First-principles data

When tetragonal Ba2CaPbO (space group No. 123) is calculated with SevenNet-l3i5 (machine-learned potential) (remark: doubtful: the cell and its end members may not have kept one structure), the energy of mixing from Ba3PbO and Ca3PbO in the Pm-3m structure is 58.43 meV/atom.